Q: What does LAK give for Ti$_{3}$HfO$_{8}$ (Cm) (+2% biaxial strain in the (001) plane)?
A: The computed E$_{g}$^dir is 3.096 eV.

Task: estimate the r²SCAN result for C12H12S4 (C2/m) (at 4.5 GPa).
Answer: electron effective mass m* 1.39 m0

Q: What does r²SCAN+D3(BJ) give for C$_{6}$H$_{10}$O$_{3}$ (P3$_{2}$) (at 8 GPa)?
A: The lowest optical phonon frequency at Γ (imaginary shown as negative) is 63.12 cm-1.

Task: estimate the HSE06 result for Fe3RhSi4 (R3).
Answer: density of states N(E) averaged over approximately E$_{F}$ ± 0.2 eV 0.184 states/eV per atom, spin polarisation near the Fermi level 37.95 % and largest single-site spin moment (m$_{max}$) 2.066 μB

Q: What does r²SCAN give for Pb$_{2}$Ag$_{6}$Ca (P4/mmm)?
A: The bulk modulus K is 59 GPa.

Q: What does PBEsol+SOC give for Lu$_{2}$MgS$_{3}$ (P$\bar{3}$m1)?
A: The density of states N(E) averaged over approximately E$_{F}$ ± 0.2 eV is 0.250 states/eV per atom.

Task: estimate the r²SCAN result for Sm$_{3}$LaN$_{4}$ (Pm$\bar{3}$m) (remark: doubtful: the average over energy may be far from the value at the Fermi level itself, and can even change the other way).
Answer: density of states N(E) averaged over approximately E$_{F}$ ± 0.2 eV 0.576 states/eV per atom

Task: estimate the GGA-PBEsol result for CdK$_{2}$GeSe$_{3}$S (Cmc2$_{1}$).
Answer: electron effective mass m* 0.47 m0

Q: What does GGA-PBEsol give for Co$_{5}$Ca (P6/mmm)?
A: The V/N is 13.3 Å^3/atom.

Experimentally, unstrained SnSe (Pnma) has a band gap of 0.86 eV (300 K, indirect).
Q: What does vdW-DF2 give for α-SnSe (Pnma) (+2.25% shear strain between [010] and [001])?
A: The computed band gap is 0.82 eV.

Q: What does PBE0 give for Rb2K2ZnBi2 (R-3m) (on the lattice of Cs2K2ZnBi2)?
A: The computed band gap is 1.51 eV.

Task: estimate the r²SCAN result for YBa2Ag3O6 (P4/mmm) (at 12 GPa).
Answer: unit cell dimension a 3.976 Å, length of lattice vector c 11.64 Å, density 7.070 g/cc, avg. NN distance r$_{NN}$ 2.160 Å, shortest Ag–X distance (X in the first shell) 1.962 Å and distance from Ag to its farthest first-shell neighbor 1.991 Å

Task: estimate the r²SCAN result for InLaS$_{2}$ (R$\bar{3}$m).
Answer: hole conductivity effective mass (directional harmonic mean) 0.392 m0

Task: estimate the revTPSS result for Co$_{4}$WNb (F$\bar{4}$3m).
Answer: density of states N(E) averaged over approximately E$_{F}$ ± 0.2 eV 1.434 states/eV per atom, spin polarisation near the Fermi level -21.26 % and largest single-site spin moment (m$_{max}$) 1.196 μB

In experiments on unstrained AlAgS2 (chalcopyrite, I-42d), a = 5.707, c = 10.28 Å (298 K) and the density is 3.94 g/cm³.
Q: What does HSE06 give for chalcopyrite AlAgS$_{2}$ (-1% biaxial strain in the (100) plane)?
A: The length of lattice vector c is 10.28 Å, the density is 3.898 g/cc, the avg. NN distance r$_{NN}$ is 2.333 Å, the shortest S–X distance (X in the first shell) is 2.253 Å, the distance from S to its farthest first-shell neighbor is 2.573 Å and the strain along the (100) plane normal is 1.253 %.

Q: What does GGA-PBEsol give for CaNi3Si2 (P6/mmm)?
A: The V/N is 13.7 Å^3/atom.